Calculated properties

Q: What does TASK on r2SCAN geometries give for cubic SrTiO<sub>3</sub> (Pm-3m) doped with Ce on 6.25% of the Sr sites (1.0×10²¹ cm⁻³) (neutral dopants in a periodic supercell, undoped r2SCAN lattice parameters, without SOC) (remark: not checked against measurements; forms that distort the whole host were lower)?
A: The mean energy of the second-lowest minority-spin Ce f level in the conduction band (above the valence band edge) is 5.06 eV, the bottom of the second-lowest minority-spin Ce f level in the conduction band (above the valence band edge) is 5.01 eV, the top of the second-lowest minority-spin Ce f level in the conduction band (above the valence band edge) is 5.14 eV, the filling of the second-lowest minority-spin Ce f level in the conduction band is 0.0 % and the share on Ce of the second-lowest minority-spin Ce f level in the conduction band is 63 %.